DFT results

Calculations on tetragonal Ti3CoPt2 in P4/mmm with r²SCAN yield an average Bader volume of Ti of 9.8 Å³, an average Bader volume of Co of 16.1 Å³ and an average Bader volume of Pt of 21.5 Å³. Calculations on orthorhombic Mg3Au2In in Pmc2_1 with r²SCAN yield an average Bader volume of Mg of 6.7 Å³, an average Bader volume of Au of 37.4 Å³ and an average Bader volume of In of 22.6 Å³. Calculations on Na8SnP4 in Fd-3m with r²SCAN yield an average Bader volume of Na of 11.0 Å³, an average Bader volume of Sn of 20.7 Å³ and an average Bader volume of P of 50.0 Å³. Calculations on tetragonal RuPd4 in I4/m with r²SCAN yield an average Bader volume of Ru of 14.6 Å³ and an average Bader volume of Pd of 14.9 Å³. With r²SCAN, we obtain for Pt6AgAuB2 in P6/mmm an average Bader volume of Pt of 17.1 Å³, an average Bader volume of Ag of 15.3 Å³, an average Bader volume of Au of 18.1 Å³ and an average Bader volume of B of 5.4 Å³. Calculations on Ta3Rh2Pt3 in Immm with r²SCAN yield an average Bader volume of Ta of 13.0 Å³, an average Bader volume of Rh of 15.4 Å³ and an average Bader volume of Pt of 18.3 Å³. Calculations on triclinic C17H14Cl2O4 in P-1 with r2SCAN+rVV10 yield an average Bader volume of C of 9.5 Å³, an average Bader volume of H of 6.5 Å³, an average Bader volume of O of 15.5 Å³ and an average Bader volume of Cl of 30.6 Å³. With r²SCAN, we obtain for monoclinic FePd8Au2 in C2/m an average Bader volume of Fe of 10.7 Å³, an average Bader volume of Pd of 15.3 Å³ and an average Bader volume of Au of 17.2 Å³. Calculations on trigonal KZnInF6 in P-31c with r²SCAN yield an average Bader volume of K of 20.8 Å³, an average Bader volume of Zn of 8.7 Å³, an average Bader volume of In of 11.4 Å³ and an average Bader volume of F of 16.8 Å³. Calculations on C11H18N2O2 in P-1 with r2SCAN+rVV10 yield an average Bader volume of C of 7.6 Å³, an average Bader volume of H of 6.3 Å³, an average Bader volume of O of 17.3 Å³ and an average Bader volume of N of 13.4 Å³. Calculations on tetragonal Ca2Pt3AgSi4 in P-4m2 with r²SCAN yield an average Bader volume of Ca of 13.1 Å³, an average Bader volume of Pt of 25.9 Å³, an average Bader volume of Ag of 18.8 Å³ and an average Bader volume of Si of 13.7 Å³. With r²SCAN, we obtain for orthorhombic Ca16Mg3Sn13 in Amm2 an average Bader volume of Ca of 16.0 Å³, an average Bader volume of Mg of 8.9 Å³ and an average Bader volume of Sn of 48.6 Å³. Calculations on monoclinic Ba2Ga3Bi2 in C2/m with r2SCAN+rVV10 yield an average Bader volume of Ba of 29.2 Å³, an average Bader volume of Ga of 24.7 Å³ and an average Bader volume of Bi of 42.5 Å³. With r2SCAN+rVV10, we obtain for rock-salt lead polonide an average Bader volume of Pb of 29.4 Å³ and an average Bader volume of Po of 43.0 Å³. With r2SCAN+rVV10, we obtain for monoclinic C8H18N4O5 in C2 an average Bader volume of C of 7.3 Å³, an average Bader volume of H of 4.7 Å³, an average Bader volume of O of 15.5 Å³ and an average Bader volume of N of 13.0 Å³. With r²SCAN, we obtain for orthorhombic Ti3Ta2MoB4 in Amm2 an average Bader volume of Ti of 9.8 Å³, an average Bader volume of Ta of 14.4 Å³, an average Bader volume of Mo of 14.8 Å³ and an average Bader volume of B of 11.2 Å³.